Task: estimate the a fit to the RPA's screening (on r²SCAN's bands) result for CsCl-type thallium chloride.
Answer: inverse screening length μ 1.23 Å⁻¹

Q: What does a fit to the RPA's screening (on r²SCAN's bands) give for rhombohedral sodium hexachloropalladate(IV) (#148)?
A: The inverse screening length μ is 1.21 Å⁻¹.

Q: What does a fit to the RPA's screening (on r²SCAN's bands) give for tetragonal silver aluminum selenide (#115)?
A: The inverse screening length μ is 1.21 Å⁻¹.

Q: What does a fit to the RPA's screening (on r²SCAN's bands) give for monoclinic NaAsSeS (#9)?
A: The inverse screening length μ is 1.15 Å⁻¹.

Task: estimate the a fit to the RPA's screening (on r²SCAN's bands) result for orthorhombic Zn₃LiAsSe₂ (#44).
Answer: inverse screening length μ 1.20 Å⁻¹

Q: What does a fit to the RPA's screening (on r²SCAN's bands) give for monoclinic ordered CsI₂.₅Br₀.₅ (#8)?
A: The inverse screening length μ is 1.11 Å⁻¹.

Q: What does a fit to the RPA's screening (on r²SCAN's bands) give for trigonal SnKGeH (#156)?
A: The inverse screening length μ is 1.08 Å⁻¹.

Q: What does a fit to the RPA's screening (on r²SCAN's bands) give for orthorhombic cesium thiocyanate (#62)?
A: The inverse screening length μ is 1.25 Å⁻¹.

Q: What does a fit to the RPA's screening (on r²SCAN's bands) give for tetragonal Zn₄PTe₂I (#82)?
A: The inverse screening length μ is 1.18 Å⁻¹.

Task: estimate the a fit to the RPA's screening (on r²SCAN's bands) result for tetragonal Cd₂RbSbBr₂ (#115).
Answer: inverse screening length μ 1.10 Å⁻¹

Task: estimate the a fit to the RPA's screening (on r²SCAN's bands) result for tetragonal cadmium orthosilicate (#121).
Answer: inverse screening length μ 1.34 Å⁻¹

Task: estimate the a fit to the RPA's screening (on r²SCAN's bands) result for tetragonal Na₂CsBP₂ (#139).
Answer: inverse screening length μ 1.10 Å⁻¹

Q: What does a fit to the RPA's screening (on r²SCAN's bands) give for rhombohedral cadmium cyanamide (#160)?
A: The inverse screening length μ is 1.31 Å⁻¹.

Task: estimate the a fit to the RPA's screening (on r²SCAN's bands) result for monoclinic PbGe₂S₃ (#14).
Answer: inverse screening length μ 1.23 Å⁻¹

Task: estimate the a fit to the RPA's screening (on r²SCAN's bands) result for matlockite lead chlorofluoride.
Answer: inverse screening length μ 1.28 Å⁻¹

Task: estimate the a fit to the RPA's screening (on r²SCAN's bands) result for orthorhombic Pb₄SCl₆ (#44).
Answer: inverse screening length μ 1.23 Å⁻¹